compound; symmetry; system; method; remark; result
glassy SrTiO3; -; reaction Sr-O + H2O → Sr-OH + H-O of one molecule with one Sr-O bond, at one 2.63 Å bond chosen for a low-lying TS, where the attacked Sr has 7 O neighbors and the leaving O has 1 Ti and 3 Sr, at 90°, 118° and 145° to the bond; r²SCAN+rVV10; a learned potential made the glass; "calculated gap of the cell at Γ (before the molecule comes) 3.48 eV; calculated gap of the cell at Γ (with the molecule beside it, before it reacts) 3.46 eV"
otherwise H-covered 4H-SiC(0001) with bilayer steps; -; reaction SiCl2(g) + CH3* → CH2(SiHCl2)* (insertion in a surface bond) at a surface C atom at a step's edge, a neighbouring C bears H, 2.62 nm² cell; r²SCAN+rVV10; not checked against measurements; "activation barrier (from the adsorbed state) 1.98 eV; transition-state energy (relative to the separated reactants) 1.47 eV; reverse barrier 3.09 eV; overall barrier (largest rise from any state to a later one) 1.98 eV"
dissociation of adsorbed SiICH2CHCH2 into adsorbed SiCH2CHCH2 and I on the Co/Si-terminated CoSi(100) surface; -; -; rev-vdW-DF2; -; "Si-I distance in the transition state (breaking bond) 4.05 Å; magnitude of the transition state's imaginary frequency (rigid slab) 21 cm-1; net Bader charge on the adsorbate in the transition state -0.12 e; zero-point correction to the forward barrier -0.01 eV"
CdI2-type hafnium(IV) telluride; -; crystal structure from r2SCAN; LAK; "without dispersion, so weakly bound layers or chains may lie too far apart; its Fermi surface is small, so slight doping could change this greatly; it has a gap, or nearly one, in some functional, so may be no metal; the lattice has imaginary phonons at 295 K in one or more functionals"; mean Fermi velocity 2.95 ×10⁵ m/s
cleavage of the Si–O bond by the oxygen atom of NH2OH in a Si(OSiH3)3-OH cluster representing SiO2 in water; -; 1 M etchant, 3 more waters treated explicitly, associative channel; LC-ωPBE-D3(BJ)/SMD//B3LYP-D4; this method missed its lab check; "Gibbs energy barrier at 25 °C (largest rise from the reactants or any minimum reached first) 82.7 kJ/mol; log10 of the Eyring rate per bond in s⁻¹ (25 °C, 1 mol/L of etchant) -1.7"
β-Si3N4; P63/m; Pd on Si's site, net spin 2 μB at charge 0 and 3 μB at charge -1; HISS; "the spin is unsure; such values missed their lab check"; "emission width at 0 K (electron capture at charge 0) 0.55 eV; emission width at 0 K (hole capture at charge -1) 0.47 eV"
tetragonal barium titanium oxide; P4mm; cobalt in an interstitial position; DD-RSH-CAM; "the perfect host is probably unstable at 0 K; this charge state isn't settled"; "distance from the Co atom to its nearest neighbour, O (charge +5) 1.80 Å; distance from the Co atom to its nearest neighbour, O (charge +3) 1.80 Å; distance from the Co atom to its nearest neighbour, O (charge +2) 1.94 Å; distance from the Co atom to its nearest neighbour, O (charge +1) 1.94 Å"
amorphous Al2O3 with 7.2 OH per 100 Å² of surface; -; reaction SiMe2(C2H4CF3)(NMe2) → SiMe2(C2H4CF3)* + NMe2* (SiMe2(C2H4CF3)(NMe2) = (dimethylamino)dimethyl(3,3,3-trifluoropropyl)silane), 1.11 nm² slab cell, gas phase at 10 Pa; transition-state theory on rev-vdW-DF2//r²SCAN+rVV10; "this method missed its lab check on sticking probabilities; crowded by its periodic images; one patch of a glass that a learned potential made; other bonds change too; the slab has a lower form; with estimated vibrations"; log10 of the rate constant of the reaction from the adsorbed state in s⁻¹ (250 °C) -3.3
gas-phase dissociative ionization e⁻ + VEtCl3 → VEtCl2⁺ + Cl + 2 e⁻; -; -; ωB97M-V//ωB97X-D3(BJ); not checked against measurements; thermochemical threshold energy at 0 K 11.52 eV
intralayer Ni interstitial in free-standing monolayer GaSe; -; -; dielectric-dependent range-separated hybrid r²SCAN; -; "most stable charge with Fermi level in mid gap 0.00 e; highest stable charge 1 e; lowest stable charge -1 e"
[CuF(H2O)5]⁺(aq) + F⁻(aq) ⇌ [CuF2(H2O)4](aq) + H2O; -; -; r²SCAN-D4/SMD//B3LYP-D4 with 12 explicit outer waters; "the same calculation in ωB97M-V/SMD missed its lab check; the method's mean absolute error on like measurements is 1.9 log units; a structure keeps a stray imaginary mode"; log10 of the binding constant at 25 °C -1.6
D022 Al3Hf(112) with a flat, clean surface; -; slab supercell with a 116 Å² surface area per side; r²SCAN; -; relaxation of the top interlayer spacing (negative if it contracts) -0.9 %
Si–O bond cleavage in Si(OH)2F-OSiH3 (a cluster model of SiO2) by H3PO4 together with H3O⁺ in aqueous solution; -; 3 extra explicit H2O, [preassociated etchant] = 1 M, associative mechanism; r²SCAN-D4/SMD//B3LYP-D4; this method missed its lab check; "Gibbs energy barrier at 25 °C (largest rise from the reactants or any minimum reached first) 56.5 kJ/mol; log10 of the Eyring rate per bond in s⁻¹ (25 °C, 1 mol/L of preassociated etchant) 2.9"
crystalline SiO2 in the α-cristobalite form, (101) face, with 4.9 F atoms/nm²; -; ligand transfer F* + Al(CH3)3 → CH3* + AlF(CH3)2, which hands CH3 to a top Si atom (originally bonded to 3 O and 1 F), 1.63 nm² slab cell; transition-state theory on RPBE//r²SCAN+rVV10; "r2SCAN+rVV10 missed its lab check on barriers; a higher saddle may lie on the way"; "log10 of the rate of crossing the barrier in s⁻¹ (from the gas at 1 Torr, per free site, 150 °C) -12.9; log10 of the rate of crossing the barrier in s⁻¹ (from the gas at 1 Torr, per free site, 250 °C) -10.5; log10 of the rate of crossing the barrier in s⁻¹ (from the gas at 1 Torr, per free site, 350 °C) -8.8"
lone rhodium adatom at a B step on Rh(111) whose edge has germanium in every second site; -; -; transition-state theory on RPBE with PBEsol's prefactor; "the same calculation in r2SCAN+rVV10 missed its lab check on barriers; the adatom is metastable, as it's lower once it enters or rearranges the surface; the added element's arrangement is assumed; only a scale, as the barrier is under 3 kT"; rate per path of hopping on the terrace (400 °C) 1.1e+11 s⁻¹
Ta2N (tantalum heminitride); P-31m; one Cl atom captured by the N monovacancy, lowest-energy N site; PBEsol on rescaled r²SCAN geometries; "not checked against measurements; the lowest interstitial has a host atom off its site, which may take a high barrier to reach"; "log10 of the vacancies per host atom needed to trap half of the Cl (100 °C) -32.6; log10 of the vacancies per host atom needed to trap half of the Cl (400 °C) -18.2; log10 of the vacancies per host atom needed to trap half of the Cl (800 °C) -11.5"
GaAs (F-43m) at 6.25% Sn occupancy of the Ga site (1.4×10²¹ Sn atoms per cm³); -; regularly spaced neutral dopants, constrained to the pristine r2SCAN cell, no SO coupling; HSE06 on r²SCAN geometries; not checked against measurements; "shift of the valence band edge on doping (aligned at the host's cores) -0.055 eV; spectral weight kept by the valence band edge 99 %; share of the valence band edge on Sn 1.8 %; shift of the conduction band edge on doping (aligned at the host's cores) -0.132 eV; spectral weight kept by the conduction band edge 97 %; share of the conduction band edge on Sn 5.6 %"
Au2Y; I4/mmm; single-crystalline, (101) top surface, I ∥ [010], specularity parameter p = 0 at all surfaces; r²SCAN + a Boltzmann size-effect model; "not checked against measurements; its bulk resistivity comes from a calculation that missed its lab check"; "square-wire resistivity at 295 K (5 nm wide) 40.8 μΩ cm; square-wire resistivity at 295 K (10 nm wide) 26.6 μΩ cm; square-wire resistivity at 295 K (20 nm wide) 19.2 μΩ cm"
amorphous indium gallium zinc oxide with an atomic ratio of In:Ga:Zn = 4:1:1; -; "O atom (bonded to 3 In; 1.64 Å from the defect) at interstitial H (charge +1; as a hydroxyl; nearest metals Zn at 2.4 Å, In at 2.5 Å, In at 2.6 Å, In at 2.7 Å and In at 2.7 Å)"; r²SCAN; "such values missed their lab check; a learned potential made the glass; the sign means little, as η is near 1"; "quadrupole coupling C_Q of ¹⁷O 1.31 MHz; field-gradient asymmetry η 0.95"
SiHBr3 adsorbed on Si-terminated TiSi(210) (axes b < c < a); -; -; r²SCAN+rVV10//rev-vdW-DF2; "the same calculation in rev-vdW-DF2 missed its lab check on binding energies; some starts fell apart, so it may be short-lived"; "harmonic free energy of adsorption at 10 Pa (200 °C) -0.45 eV; harmonic free energy of adsorption at 10 Pa (300 °C) -0.19 eV; harmonic free energy of adsorption at 10 Pa (400 °C) 0.07 eV"
a-InGaZnO4 (low density, 5.24 g/cc); -; "Ga atom (bonded to 4 O; 2.94 Å from the defect) at interstitial H (charge -1; as H on metal; nearest metals Ga at 1.6 Å, In at 2.0 Å, Ga at 2.9 Å, Ga at 3.1 Å and Ga at 3.1 Å)"; r²SCAN; "not checked against measurements; a learned potential made the glass; usually not the lowest form at this charge; without the cell's charged background, about 0.2 eV higher per unit of positive charge; with the core hole its sign may differ"; "initial-state Ga 1s binding-energy shift (relative to its element's mean in the defect-free film) -0.04 eV; initial-state Ga 1s binding-energy shift (relative to the same atom without the defect) -0.08 eV"
two-atom system of uncharged B and Hg in free space; -; lowest electronic state found, relative to the separated-atom limit; scalar-relativistic r²SCAN; not checked against measurements; "interaction energy (1.1 Å apart) 31.94 eV; interaction energy (1.2 Å apart) 20.31 eV; interaction energy (1.3 Å apart) 12.83 eV; interaction energy (1.4 Å apart) 7.944 eV; interaction energy (1.5 Å apart) 4.747 eV; interaction energy (1.6 Å apart) 2.666 eV"
the gas-phase ligand exchange InCl3 + SiH3N(CH3)2 → In(N(CH3)2)Cl2 + SiH3Cl; -; -; PBE0-D3(BJ)//ωB97X-D3(BJ); not checked against measurements; reaction enthalpy at 298 K 46.1 kJ/mol
acid hydrolysis of the In–P bond in the InP cluster model In(OH)2(H2O)-PH2 by aqueous H3O⁺; -; explicit solvation by 3 extra waters, 1 molar etchant, hydrolytic mechanism; ωB97M-V/C-PCM//B3LYP-D4; "this method missed its lab check; includes the metal's uptake of water; the metal may hold too few waters"; "Gibbs energy of the reactant complex relative to the separated reactants (25 °C) -50.9 kJ/mol; Gibbs energy of the first transition state relative to the separated reactants (H transfer, 25 °C) 56.3 kJ/mol; Gibbs energy of the intermediate relative to the separated reactants (with the bond whole and no new group other than water on the metal, 25 °C) -5.9 kJ/mol; Gibbs energy of the second transition state relative to the separated reactants (In-P breaks, 25 °C) 0.7 kJ/mol; Gibbs energy of the product complex relative to the separated reactants (25 °C) 1.0 kJ/mol"
WSi2 (tungsten silicide); I4/mmm; As replacing Si at a stacking fault with (110) fault plane, displacement vector 1/4[1-11]; r²SCAN; -; "Bader charge of As (on the site nearest the fault plane) -0.56 e; distance from As to its nearest atom (on the site nearest the fault plane) 2.594 Å; Bader charge of As (far from the fault) -0.55 e; distance from As to its nearest atom (far from the fault) 2.612 Å; relaxation volume (far from the fault) 2.9 Å³"
C (carbon); Fd-3m; N solute atom at an C lattice site, coherent TB on (111),, q = 0, including its carrier, as in heavily doped material; PBEsol on r²SCAN geometries; not checked against measurements; "segregation energy (on the site nearest the fault plane, negative if bound) -0.021 eV; segregation energy (on the lowest site near the fault, negative if bound) -0.110 eV"
Al-doped rutile TiO2 with 4 Al replacing Ti and 2 O vacancies per 12 formula units; -; lowest arrangement found, stress-free, space group Pmma, the ideal rutile cell's axes a ≤ b, single domain at 0 K and fixed strain; GGA-PBEsol; "the same calculation in r2SCAN+rVV10 missed its lab check; undoped rutile TiO2 comes out much too soft"; "mean static permittivity 28.8; static permittivity along a 20.7; static permittivity along b 20.7; static permittivity along c 45.0"
Al(CH3)2/Mo(111) adsorption system; -; -; r²SCAN+rVV10//rev-vdW-DF2; the same calculation in rev-vdW-DF2 missed its lab check; formation energy (against Al(s), CH4(g) and H2(g)) -1.33 eV
monoclinic zirconium oxide; -; oxygen vacancy, charge -1, spin 1/2, on the O site with 4 Zr at a mean 2.21 Å, about C1 symmetry, nucleus: Zr with 6 O at 2.11 to 2.22 Å, 3.31 Å from the atom with the most spin; HSE; "hardly checked against measurements for such a metal; the orbital term is left out, and may be large; the isotropic part lacks core polarization"; axial ⁹¹Zr hyperfine coupling b (A∥ = a + 2b) -8.02 MHz
amorphous Ga-Zn-O with Ga:Zn = 1:5; -; "Ga atom (neighbours O at 1.78, 1.89, 1.89 and 1.90 Å; nearest metal Zn at 2.79 Å; 4.5 Å from the defect) at an O vacancy holding one H (charge 0; as H on metal; the missing O was bonded to 5 Zn; nearest metals Zn at 2.0 Å, Zn at 2.2 Å, Zn at 2.2 Å, Zn at 2.4 Å and Zn at 2.4 Å)"; LAK on r²SCAN geometries; "a learned potential made the glass; it may ionize in a larger cell; this form is never the stable one in HSE06"; "net s spin on the atom (in its PAW sphere) 0.007 electrons; net p spin on the atom (in its PAW sphere) 0.007 electrons; net d spin on the atom (in its PAW sphere) 0.000 electrons"
gaseous Si(GeH3)F3; -; -; PBE0-D3(BJ); -; "Si-Ge distance (centre to ligand) 2.355 Å; Si-F distance (centre to ligand) 1.581 Å; intrinsic atomic orbital charge on the central Si 1.69 e; Bader charge on the central Si 2.49 e"
wurtzite Al0.83Sc0.17N containing 4.17 at.% gadolinium relative to total cations; -; unstressed single-domain crystal, disorder represented by a single Al38Sc8Gd2N48 quasirandom cell; r²SCAN+rVV10; not checked against measurements; "elastic constant C11 329 GPa; elastic constant C12 143 GPa; elastic constant C13 125 GPa; elastic constant C33 277 GPa; elastic constant C44 100 GPa"